Compound & Symmetry & Case & Method & Remark & Binding energy E$_{b}$ (positive values indicate an attractive interaction) [eV] \\
\hline
copper & #225 & interstitial O paired with W substituting for Cu, 108-site cell, d$_{pair}$ = 1.90 Å, 4 host neighbors in common, CN(O–Cu) = 5 & r2SCAN & not checked against measurements & 0.659 \\